{"compound": "Hf(NEtMe)4 adsorbed on amorphous SiO2 with 4.1 Si-CH3 per nm²", "system": "associative (non-dissociative) adsorption at 0.69 nm⁻²", "method": "r2SCAN+rVV10", "remark": "one small patch, and a learned potential made the glass", "E_def(surface) [eV]": 0.02, "deformation energy of the adsorbate [eV]": 0.13, "adsorbate-surface interaction energy relative to the deformed fragments [eV]": -1.01, "non-local van der Waals contribution to the adsorption energy [eV]": -0.77}
{"compound": "a-InGaZnO (In:Ga:Zn = 1:1:4)", "system": "H atom (of a hydroxyl; nearest O at 0.974 and 2.07 Å; its O has Zn at 2.01 Å (which has 4 O), Zn at 2.09 Å (5 O), In at 2.21 Å (6 O)) at interstitial H (charge +1; as a hydroxyl; nearest metals Zn at 2.3 Å, Zn at 2.5 Å, Zn at 2.5 Å, In at 2.6 Å and Ga at 2.7 Å)", "method": "DFT-r2SCAN", "remark": "such values missed their lab check, which had only other elements; a learned potential made the glass", "quadrupolar coupling C_Q(²H) [MHz]": 0.270, "electric field gradient asymmetry parameter": 0.02}
{"compound": "F_O in amorphous Ga-Zn oxide (Ga:Zn = 5:1)", "system": "on a fourfold-coordinated O site with Ga (1.90, 1.92 Å) and Zn (2.01, 2.12 Å) neighbors in the defect-free host", "method": "DD-PBE0", "remark": "a learned potential made the glass; not checked against measurements; one site in one model", "O vacancy filling energy relative to ½F₂ (q = 0 empty, q = +1 filled, EF at the CBM, negative if exothermic) [eV]": -3.31, "O vacancy filling energy relative to ½F₂ (q = +2 empty, q = +1 filled, EF at the CBM, negative if exothermic) [eV]": -6.13}
{"compound": "a-InGaZnO (In:Ga:Zn = 3:1:2)", "system": "Zn atom (bonded to 4 O; 2.28 Å from the defect) at interstitial H (charge -1; as a hydroxyl; nearest metals Zn at 2.3 Å, Ga at 2.4 Å, Zn at 2.7 Å, In at 2.8 Å and Ga at 2.8 Å)", "method": "LAK on r2SCAN geometries", "remark": "such values missed their lab check; a learned potential made the glass; it may ionize in a larger cell; metals trap two of the electrons, and in HSE06 such forms are almost never as stable as charge +1; includes a lasting rearrangement of the glass", "⁶⁷Zn quadrupolar coupling constant C_Q [MHz]": -21.6}
{"compound": "HfO₂/nitrided-SiO₂ gate stack on Si(001)", "system": "Si atom (bonded to 3 O at 1.62 to 1.69 Å and 1 N at 1.67 Å; at the SiO2/HfO2 interface nearest the channel's lower face) in a stack", "method": "HSE06 ΔSCF", "remark": "atoms' shifts narrowly missed their lab check; one small model of the interface; the frozen core made Si's shifts 12% too large in test molecules", "Si 2p CLS vs. mean BE inside the Si [eV]": 3.25}
{"compound": "amorphous In-Ga-Zn oxide (In:Ga:Zn = 5:1:6)", "system": "Zn atom (with a share of the trapped electrons; neighbours O at 1.96, 1.98 and 2.01 Å; nearest metal Zn at 2.39 Å; 6.14 Å from the defect) at interstitial H (charge -1; as a hydroxyl; nearest metals Zn at 2.3 Å, Zn at 2.4 Å, Zn at 2.8 Å, Zn at 2.8 Å and In at 2.8 Å)", "method": "r2SCAN ΔSCF", "remark": "not checked against measurements; a learned potential made the glass; it may ionize in a larger cell; metals trap two of the electrons, and in HSE06 such forms are almost never as stable as charge +1; includes a lasting rearrangement of the glass; without the cell's charged background, about 0.2 eV higher per unit of positive charge", "XPS chemical shift ΔEb of the Zn 2p level relative to its mean in the defect-free film [eV]": 0.06}
{"compound": "Si₂H₆* dissociation to 2 SiH₃* on Rh(111) pre-covered with 9.9 Si atoms/nm²", "system": "supercell area of 1.01 nm²", "method": "optB88-vdW//rev-vdW-DF2", "remark": "not checked against measurements", "surface reaction energy ΔE, each adsorbate in its own cell [eV]": -1.24}
{"compound": "the gas-phase reaction Ga(NEtMe)3 + NH3 → Ga(NH2)(NEtMe)2 + HNEtMe", "method": "CCSD(T)//PBE0-D3(BJ)", "remark": "not checked against measurements; the saddle lies below the separated products; the reactants first form a complex; the barrier from the reactants' complex may be much higher", "enthalpy of activation at 298 K (one step, relative to separated reactants) [kJ mol⁻¹]": -6.5}
{"compound": "clean α-Al₂O₃(0001)", "system": "surface O atom (bonded to 5 Al; 2.2 Å below the adsorbate-free surface's top heavy atom; one of 3 alike) beside reacted SiH3Cl (split into SiH3 (on O) and Cl (on Al)), 0.73 nm⁻² coverage", "method": "r2SCAN+rVV10", "remark": "other products may be lower", "shortest O–Al bond length [Å]": 1.87, "longest O–Al bond length [Å]": 2.18}
{"compound": "bare Ru(0001)", "system": "reaction [C2H5S]* + Ru(tmm)(CO)3 → [C2H5S]Ru(tmm)(CO)2* + CO (Ru(tmm)(CO)3 = tricarbonyl(trimethylenemethane)ruthenium) at a full inhibitor layer of ethanethiol (bound by EtSH → C2H5S* + ½ H2; 6.3 per nm²), less one molecule per cell,, 1.57 nm² cell, gas at 10 Pa", "method": "transition-state theory on r2SCAN+rVV10", "remark": "not checked against measurements; from a constrained structure, not a true saddle; other bonds change too; the top may be a constrained point on the way into the layer; with estimated vibrations", "base-10 logarithm of the Arrhenius A factor for reaction from the adsorbed precursor state in s⁻¹ at 250 °C": 12.5, "log10(k/s⁻¹) from the adsorbed state at 250 °C": -13.2}
{"compound": "MgAl₂O₄ spinel", "space_group": "Fd3̄m", "system": "point defect In_{Mg}", "method": "G0W0@r2SCAN + r2SCAN relaxation energies", "remark": "the host's gap may be too narrow; not converged with the cell's size; not checked against measurements", "(0/+1) thermodynamic transition level above the valence band edge [eV]": 6.75, "(-1/0) thermodynamic transition level above the valence band edge [eV]": 7.47}
{"compound": "HfO₂ in the tetragonal P42/nmc structure with Sc replacing 6.25% of the cations, charge-balanced by vacancies on 1.56% of the O sites", "system": "-2% biaxial strain relative to the polar phase's (111) plane, lowest-energy orientation for this phase, one Hf₃₀Sc₂O₆₃ SQS cell", "method": "DFT-r2SCAN", "remark": "not checked against measurements; the tetragonal cell is distorted, and is tetragonal only on average", "average high-frequency dielectric constant ε∞": 4.59}
{"compound": "gaseous AsH2(NHtBu)", "system": "name: (tert-butylamino)arsine", "method": "B2GP-PLYP-D3(BJ)//ωB97X-D3(BJ)", "remark": "not checked against measurements; the ion is at best metastable", "adiabatic ionization energy [eV]": 7.88}
{"compound": "dissociative electron ionisation of an isolated HfF(NH₂) molecule giving neutral Hf(NH₂), F⁺ and 2 outgoing electrons", "method": "PBE0-D3(BJ)//ωB97X-D3(BJ)", "remark": "not checked against measurements; the spin-orbit correction may lower a closed shell slightly too much", "thermochemical reaction threshold ΔE(0 K) [eV]": 24.14}
{"compound": "substitutional H at a top-layer Si site of Co/Si-terminated CoSi(100)", "system": "H sits at the side of the vacancy, whose formation is included", "method": "rev-vdW-DF2", "remark": "this method missed its lab check on pure metals; the clean slab may be magnetic; run without spin, though it may be magnetic", "substitution energy (H taken from gaseous ½ H2, Si returned to solid Si) [eV]": 1.68}
{"compound": "the aqueous cleavage of the Si-N bond of Si(CH3)2(NH2)-NHSiH3 (a cluster model of SiCN) by F⁻", "system": "3 further explicit waters, etchant at 1 mol/L, associative path", "method": "ωB97M-V/SMD//B3LYP-D4", "remark": "this method missed its lab check; ωB97M-V's Si-N barriers are far below those from measured etch rates", "gas-phase electronic contribution to the activation free energy at 25 °C [kJ mol⁻¹]": -20.6, "continuum solvation contribution to the Gibbs energy of activation at 25 °C [kJ mol⁻¹]": 47.4, "ZPE contribution to ΔG‡ at 25 °C [kJ mol⁻¹]": 6.9, "thermal enthalpy part of the Gibbs energy barrier at 25 °C [kJ mol⁻¹]": -6.6, "entropic contribution (−TΔS‡) to the Gibbs free energy of activation at 25 °C [kJ mol⁻¹]": 70.4}
{"compound": "MoCl₃Br⁻ formation by electron attachment to gas-phase MoCl₄Br with loss of a neutral chlorine atom", "method": "r2SCAN-D4//ωB97X-D3(BJ)", "remark": "not checked against measurements", "thermochemical reaction threshold ΔE(0 K) [eV]": -0.47}
{"compound": "thermal ALD of CoSi2 on Si-terminated CoSi2(111) from Co(acac)3, then SiH3CH3", "system": "doses: 10 Pa for 2 s then 100 Pa for 10 s, with 5 s purges, acac: acetylacetonate", "method": "a mean-field microkinetic model on optB88-vdW//rev-vdW-DF2 (worse than guessing on published processes)", "remark": "this model missed its lab check; growth from the precursor alone may be false; the model has no sink for the precursor's carbon, so any that stays limits growth; no growth of CoSi2, with solid SiO2 favoured; that may be false, as this functional puts deposition too far uphill; not yet steady", "net Co atom uptake per ALD cycle at 300 °C [atoms/nm²]": 0.012, "net Si atom uptake per ALD cycle at 300 °C [atoms/nm²]": 0.023, "net Co atom uptake per ALD cycle at 400 °C [atoms/nm²]": 0.0064, "net Si atom uptake per ALD cycle at 400 °C [atoms/nm²]": 0.013}
{"compound": "uncovered monoclinic HfO₂ (1̄11)", "system": "etch step *HfCl + HCl(g) → *HfCl-Cl + H (on 1 O) (HCl splitting its H-Cl bond; once the site has reacted with 1 HCl), 1.31 nm² supercell", "method": "rev-vdW-DF2//r2SCAN+rVV10", "remark": "not checked against measurements; a higher saddle may lie on the way; a lower path may exist; other bonds change too; the product isn't quite the equation's; the saddle covers only a later part of the step; the saddle covers only part of the step", "reverse reaction barrier [eV]": 0.28}
{"compound": "a-Ta₂O₅ slab with 4.7 surface OH per nm²", "system": "reaction [C2H5O]* + MoCl5 → Cl* + [C2H5O]MoCl4 at a full inhibitor layer of ethanol (bound by EtOH + OH* → C2H5O* + H2O; 4.7 per nm²), 1.27 nm² supercell, gas pressure 10 Pa", "method": "transition-state theory on rev-vdW-DF2//r2SCAN+rVV10", "remark": "not checked against measurements; in the adsorbed product the ligand only bridges to the surface; one patch of a glass that a learned potential made; the slab has a lower form; with estimated vibrations", "Arrhenius activation energy for desorption of the gaseous product at 400 °C [eV]": 0.75, "log10 of the desorption rate constant of the gaseous product in s⁻¹ at 400 °C": 12.8}
{"compound": "Mo", "space_group": "Im-3m", "system": "free-standing 0.95 nm thick (100) film, 6 atomic layers, 300 K, current along [001]", "method": "PBEsol + non-self-consistent spin-orbit coupling on rescaled r2SCAN geometries", "remark": "not checked against measurements", "width-normalized ballistic conductance at ΔEF = -0.2 eV [G₀/nm]": 13.9, "width-normalized ballistic conductance at ΔEF = -0.1 eV [G₀/nm]": 14.1, "width-normalized ballistic conductance at ΔEF = +0.1 eV [G₀/nm]": 10.6, "width-normalized ballistic conductance at ΔEF = +0.2 eV [G₀/nm]": 9.08}
{"compound": "a regular O atom near the interface of amorphous HfO2 on amorphous InGa3Zn2O8", "system": "0.2 Å into the amorphous HfO2 from interface 1, total charge +1, reaction: O-H → H on another O, sought towards the channel's middle", "method": "DFT-HSE06", "remark": "one path at one site in one model; not checked against measurements", "forward barrier height [eV]": 0.25, "Ea,rev [eV]": 0.16, "reaction energy (negative = exothermic) [eV]": 0.09}
{"compound": "free pair of neutral bromine and silver atoms", "system": "lowest-energy state found, classical scattering from the repulsive branch, as a function of c.m. collision energy", "method": "scalar-relativistic r2SCAN", "remark": "not checked against measurements", "σm at 100 eV [Å²]": 4.56, "σm at 300 eV [Å²]": 2.98, "σm at 1000 eV [Å²]": 1.68, "σm at 3000 eV [Å²]": 0.875}
{"compound": "layered hexagonal (held flat) GaN with Y on 33.3% of the cation sites", "system": "clamped to the wurtzite phase's (0001) plane at -3% biaxial strain, one quasi-random Ga32Y16N48 cell", "method": "r2SCAN+rVV10", "remark": "not checked against measurements", "cell length a [Å]": 3.296, "unit-cell dimension along the c axis [Å]": 5.894}
{"compound": "4H-polytype SiC(0001̄) otherwise covered by H", "system": "reaction SiH3* → SiH3(g) (desorption of a radical) at a surface C atom, neighbouring C site occupied by H, cell area 0.98 nm²", "method": "r2SCAN+rVV10", "length of the C-Si bond before it breaks [Å]": 1.86}
{"compound": "V_O in low-density a-InGaZnO₄ (4.75 g/cm³)", "system": "Fermi energy at EC, chemical potential set by ½O₂", "method": "HSE06 (relaxed in HSE06)", "remark": "a learned potential made the glass; not checked against measurements", "std. dev. of formation energy over sites, q = +2 [eV]": 0.66, "std. dev. of formation energy over sites, q = 0 [eV]": 0.50}
{"compound": "Ir(111) with 5.9×10¹⁴ Cl/cm² on its terrace", "system": "etch step *IrCl2 + *Cl → IrCl3(g) (the Ir is an adatom, and takes Cl from the terrace), 1.02 nm² supercell", "method": "rev-vdW-DF2//r2SCAN+rVV10", "remark": "not checked against measurements; the open-shell product is less sure", "ΔE_rxn including desorption of the products [eV]": 4.02, "energy of the desorbed gaseous product relative to its adsorbed state [eV]": 4.28, "desorption energy of the gaseous product from its lowest adsorbed form found [eV]": 4.35}
{"compound": "a single W adatom on bare WC(0001), ending in W", "system": "unreacted with the surface", "method": "RPBE", "remark": "the same calculation in r2SCAN+rVV10 missed its lab check", "energy required to remove the adatom from the surface to vacuum as a free atom [eV]": 5.65}
{"compound": "bare NiAl (110) substrate", "system": "N atom (bonded to 2 C and Hf, and to Al of the surface; one of 2 alike) of intact adsorbed Hf(NMe2)4, 1.08 nm⁻² coverage", "method": "PBEsol ΔSCF on r2SCAN+rVV10 geometries", "remark": "its lab check passed, but had no case like this", "N 1s BE (vs. EF, one-point calibration to experiment) [eV]": 398.34}
{"compound": "AlB2-type NbB₂", "system": "structure optimized with r2SCAN", "method": "LAK + Boltzmann transport with a constant mean free path", "remark": "not checked against measurements", "transverse Lorentz-force magnetoresistance Δρ/ρ (mean over three axes, B × MFP = 100 T nm) [%]": 1.1, "transverse Lorentz-force magnetoresistance Δρ/ρ (mean over three axes, B × MFP = 1000 T nm) [%]": 24, "longitudinal orbital MR ratio [ρ(B) − ρ(0)]/ρ(0) at Bℓ = 100 T nm, three-axis mean [%]": 0.42, "longitudinal orbital MR ratio [ρ(B) − ρ(0)]/ρ(0) at Bℓ = 1000 T nm, three-axis mean [%]": 13}
{"compound": "clean W(110)", "system": "reaction [S]* + Ru(EtCp)2 → EtCp* + [S]Ru(EtCp)* (Ru(EtCp)2 = bis(ethylcyclopentadienyl)ruthenium) at a full inhibitor layer of butanethiol (bound by BuSH → C4H9* + S* + ½ H2; 2.7 per nm²), surface cell area 1.48 nm²", "method": "r2SCAN+rVV10", "remark": "an unconfirmed saddle", "Bader charge of the reacting W atom at the transition state [e]": 0.11, "Bader charge of the reacting S atom at the transition state [e]": -0.93, "Bader charge of the reacting Ru atom at the transition state [e]": 0.64}
{"compound": "gas-phase dissociation Ru(allyl)(cod)⁺ → Ru(allyl)⁺ + cod", "system": "cod: 1,5-cyclooctadiene", "method": "ωB97M-V//ωB97X-D3(BJ)", "remark": "not checked against measurements", "dissociation energy at 0 K [eV]": 3.22}